Computed values

compound; space group; system; functional; remark; result
AuLaBaSeS2; #63; -; r2SCAN+rVV10; -; "EFG tensor eigenvalue V_zz for Au -13.0 ×10²¹ V/m²; gold electric field gradient (EFG) asymmetry parameter 0.91; absolute value of the nuclear quadrupole coupling constant of gold 172 MHz; highest-frequency Au NQR line 97.2 MHz"
Ni4Mn; #71; -; r2SCAN with spin–orbit coupling; -; "orbital moment μ_L of Mn for b-axis magnetisation 0.014 μ_B; m_L(Mn) with spins along the a direction 0.018 μ_B"
strontium metavanadate (SrV2O6); #12; Cr substitutional on vanadium, at the chemical potential limit most favorable to the defect; r2SCAN with HSE06 band edges; The perfect crystal gains by a distortion that a defect or a carrier set off in another calculation, so it is probably unstable at 0 K, and these numbers are for the undistorted form; E_form (E_F at midgap) 1.47 eV
Zr3RhPtAuZn3; P-6; 197Au Mössbauer spectrum; r²SCAN; -; "Mössbauer quadrupole splitting of gold 2.12 mm/s; EFG tensor eigenvalue V_zz for Au 20.0 ×10²¹ V/m²; gold electric field gradient (EFG) asymmetry parameter 0.00"
PtWNb14; #65; -; r²SCAN; -; "tungsten electric field gradient (EFG) asymmetry parameter 0.13; EFG tensor eigenvalue V_zz for Pt -6.48 ×10²¹ V/m²; platinum electric field gradient (EFG) asymmetry parameter 0.15"
rhombohedral lanthanum aluminum oxide; #167; Al monovacancy; r²SCAN; -; (0/3−) charge transition level above the VBM 0.31 eV
AuBaAs; #194; -; r2SCAN+rVV10; -; "absolute value of the nuclear quadrupole coupling constant of gold 642 MHz; highest-frequency Au NQR line 321 MHz"
P4/nmm PbBrF(001) on P63/mmc InGaO3(11-20); -; -; r2SCAN+rVV10 with HSE06 band edges; this method missed its lab check; conduction-band offset (PbBrF minus InGaO3) -0.89 eV
La2Au3Zn5; Ibam; -; r²SCAN; -; lanthanum electric field gradient (EFG) asymmetry parameter 0.06
NiAgF5; #15; -; r2SCAN+U; -; convex hull distance ΔE_hull 19 meV/atom
aluminium tantalate (AlTaO4); #12; Ta self-interstitial, at the chemical potential limit most favorable to the defect; r2SCAN with HSE06 band edges; -; E_form (E_F at midgap) 0.78 eV
CoO2F2; #13; -; r2SCAN+U+rVV10 shifted to the HSE06 gap; -; computed onset energy in excess of the band gap E_g 0.05 eV